compound & symmetry & theory & result \\
\hline
In$_2$SbBi & No. 122 & r²SCAN+SOC & volume 37.0 Å³/atom \\
NbMo7C4 & P3m1 & PET-MAD-S 1.6 (machine-learned potential) & energy of formation -0.17 eV/atom \\